{"compound": "interstitial oxygen close to the interface of amorphous Al2O3 with the (001) face of In2O3 in the bixbyite structure", "system": "2.7 Å into the amorphous Al2O3 from interface 2, bonded to 1 Al + 1 In + 1 O at charge +2, bonded to 3 Al at charge -2", "method": "DFT-r2SCAN", "remark": "one site in one model; a metastable level in HSE06; the glass itself may hold the carrier; not converged with the cell's size; its depth differs with its charge; the same calculation in HSE06 missed its lab check", "E(+2/+1) − E_V in bixbyite In2O3 [eV]": 0.60}